DFT results

WHfMoO6 (P312) was studied in DFT (PBEsol) (remark: doubtful), where its Mo-site bond length averaged over the 6 nearest neighbours equals 2.055 Å.

Mo3S5Te (Cm) was studied in rVV10, where its Mo-site bond length averaged over the 6 nearest neighbours equals 2.492 Å.